First-principles data

Formula & Symmetry & Theory & Theoretical density [g/cm3] & avg. NN distance rNN [Å] & a-axis lattice constant [Å] & Unit-cell edge length b [Å] & Unit-cell parameter c [Å] & Al-site bond distance averaged over the first neighbor shell [Å] \\
\hline
ThCoAl₄ & No. 63 & r2SCAN meta-GGA & 6.179 & 2.574 & 4.090 & 15.67 & 6.691 & 2.836 \\